Calculated properties

gaseous TaClBr, name: bromochlorotantalum | binary-encounter-Bethe (BEB) theory on G0W0 levels//ωB97X-D3(BJ) (remark: not checked against measurements; a ground state's spin is unsure) | maximum total electron ionization cross section σ_max 13.4 Å² | electron impact energy at maximum σ_ion 62 eV
aqueous cleavage of the Si-O bond of Si(OH)2-O in the ring Si(OH)2O(SiH2O) (a cluster model of strained SiO2) by OH⁻ with N(CH3)4⁺, 3 more waters included explicitly, 1 mol dm⁻³ etchant with its components already associated, proceeds associatively | ωB97M-V/C-PCM//B3LYP-D4 (remark: this method missed its lab check; the change with temperature is unreliable) | log10 of the per-bond transition state theory rate in s⁻¹ at 80 °C with 1 M preformed etchant complex 6.8
wurtzite aluminium nitride, complex formed by an oxygen-on-nitrogen substitution and a germanium-on-aluminum substitution (ON–GeAl), charge -1, spin 1/2, about C1 symmetry, nucleus: N with 4 Al at 1.88 to 1.90 Å, 3.47 Å from the atom with the most spin | PBEsol on HSE06 geometries (remark: this charge is never the stable one) | a_iso(¹⁴N) 16.9 MHz | dipolar hyperfine coupling T of ¹⁴N (A∥ = A_iso + 2T) 1.37 MHz | CQ(¹⁴N) 0.15 MHz | Voronoi atomic spin population ρ 0.037 electrons
C₆H₄O₂²⁻ coordination to aqueous [La(C₆H₄O₂)(H₂O)₇]⁺ forming [La(C₆H₄O₂)₂(H₂O)₅]⁻ with loss of 2 H₂O, ligand, in any protonation state: catecholate | PBE0-D3(BJ)/SMD//B3LYP-D4 with no outer waters (remark: the same calculation in ωB97M-V/SMD missed its lab check; the method's mean absolute error on like measurements is 10.0 log units) | common logarithm of the equilibrium binding constant at 25 °C 15.5
β-trisilicon tetranitride, complex formed by a titanium-on-silicon substitution and a carbon-on-silicon substitution (TiSi–CSi), total magnetization (μB): 1 for q = +1, 0 for q = 0, metastable minimum for q = +1 | DD-r2SCAN (remark: from an extrapolated curve; such values missed their lab check) | reorganisation energy λ for q = +1, starting at the q = 0 equilibrium geometry 0.79 eV | Huang–Rhys S of the final charge state +1 after a vertical transition at the geometry of charge state 0 12
single Pt_N substitution 0.8 Å below the N-terminated (101̄1) surface of ε-TaN, Pt displaced from the lattice site after relaxation | rev-vdW-DF2 | h_Pt above the clean-surface top atomic plane 0.49 Å | Δr(Pt) relative to the lattice site 1.36 Å | Pt–N nearest-neighbour distance 2.48 Å | Pt–Ta nearest-neighbour distance 2.55 Å | Bader effective charge of Pt -1.02 e | maximum host-atom displacement Δr_max 0.13 Å
4H-carborundum (P6₃mc), complex formed by a chlorine-on-carbon substitution and an aluminum-on-silicon substitution (ClC–AlSi), 4H polytype, charge +1, spin 1/2, on the hexagonal site of C and the hexagonal site of Si, about Cs symmetry, nucleus: C with 4 Si at 1.88 to 1.89 Å, 4.39 Å from the atom with the most spin | PBEsol on HSE06 geometries | isotropic ¹³C hyperfine coupling constant 21.1 MHz | dipolar part of the ¹³C hyperfine interaction, (A∥ − A_iso)/2 1.27 MHz | Voronoi atomic spin population ρ 0.014 electrons
the reactant complex of the gas-phase silylation MoO2(acac)2 + SiHCl3 → MoO2(SiCl3)(acac) + Hacac, singlet; Hacac: acetylacetone (enol), acac: acetylacetonate | ωB97X-D3(BJ) | entropy relative to the separated reactants at 298 K and 1 bar -168.6 J/(mol K) | Hirshfeld fragment charge (first reactant) 0.02 e
reaction Ni(EtCp)2(g) + SiH3CH3(g) → NiSi(s) + 2 cyclo[C(CHCH3)CHCHCHCH](g) + 1/2 C2H4(g) + 3 H2(g) | ωB97M-V with measured sublimation enthalpies and rev-vdW-DF2's formation energy of the solid (remark: this method missed its lab check) | ΔH_rxn(298 K) 1.30 eV
near-interface dangling-bond defect on a Si atom bonded to two other Si atoms and one O, in La-doped HfO₂/SiO₂ on (001) silicon, 0.5 Å into the Si from interface 1, the upper (001) face of Si against SiO2, total charge 0, reaction: Si• + H2 → Si-H + H | HISS (remark: one path at one site in one model; may include a change elsewhere in the stack; the same calculation in HSE06 missed its lab check) | reaction energy at infinite separation of reactants and products 0.82 eV
loss of one H atom from adsorbed CHCOH to the Al/Ru-terminated RuAl(110) surface, leaving CHCO* and H* | RPBE//rev-vdW-DF2 | barrier height from the adsorbed reactant to the transition state 0.92 eV | ETS − E(gas-phase reactant) -1.65 eV
rutile germanium(IV) oxide, Crᵢ migration, path: the lowest for long-range travel along one line, charge +3 | PBEsol (remark: a rival form or path lies close; not checked against measurements) | migration volume ΔVm = ∂Em/∂P 1.1 Å³